Calculations on BaGaBO₄ [Pnma] with HSE yield a calculated minimum direct band gap of 5.463 eV.